{"formula": "SnTiSSe3", "case": "sheet", "xc": "r2SCAN", "remark": "doubtful", "WF [eV]": 6.08}